Calculated properties

monoclinic HfO2 (P21/c), interstitial Ag, charge 0, spin 1/2, about C1 symmetry, nucleus: O with 3 Hf at 2.15 to 2.16 Å and 1 Ag at 2.18 Å, 2.18 Å from the atom with the most spin | HSE06 (remark: this charge is never the stable one) | principal component of A(¹⁷O) with the smallest absolute value -15.3 MHz | ¹⁷O principal hyperfine coupling constant (middle by magnitude) -15.5 MHz | largest-magnitude principal value of the ¹⁷O hyperfine tensor -55.0 MHz | core correction A_1c to the ¹⁷O Fermi-contact hyperfine coupling 10.9 MHz
monoclinic zirconium(IV) oxide, chlorine–gallium defect pair (ClO–GaZr), charge +1, spin 1/2, on the O site with 3 Zr at a mean 2.09 Å, about C1 symmetry, nucleus: O with 2 Zr at 2.05 to 2.11 Å and 1 O at 2.26 Å, with the most spin | HSE06 (remark: this charge is never the stable one) | principal component of A(¹⁷O) with the smallest absolute value 46.8 MHz | ¹⁷O principal hyperfine coupling constant (middle by magnitude) 48.7 MHz | largest-magnitude principal value of the ¹⁷O hyperfine tensor -254 MHz | core correction A_1c to the ¹⁷O Fermi-contact hyperfine coupling 86.9 MHz
sapphire (aluminum(III) oxide), rhodium interstitial (Rh_i), charge +2, spin 1/2, about Ci symmetry, nucleus: O with 4 Al at 1.88 to 2.08 Å and 1 Rh at 2.16 Å, 2.16 Å from the atom with the most spin, mean of 2 alike | HSE06 | principal component of A(¹⁷O) with the smallest absolute value -62.9 MHz | ¹⁷O principal hyperfine coupling constant (middle by magnitude) -63.2 MHz | largest-magnitude principal value of the ¹⁷O hyperfine tensor -126 MHz | core correction A_1c to the ¹⁷O Fermi-contact hyperfine coupling 16.5 MHz
B1 magnesium monoxide, fluorine–titanium defect pair (FO–TiMg), charge +1, spin 1, about C4v symmetry, nucleus: O with 5 Mg at 2.05 to 2.11 Å and 1 Ti at 2.16 Å, 2.16 Å from the atom with the most spin | HSE06 | principal component of A(¹⁷O) with the smallest absolute value -0.71 MHz | ¹⁷O principal hyperfine coupling constant (middle by magnitude) -0.71 MHz | largest-magnitude principal value of the ¹⁷O hyperfine tensor 5.03 MHz | core correction A_1c to the ¹⁷O Fermi-contact hyperfine coupling 1.79 MHz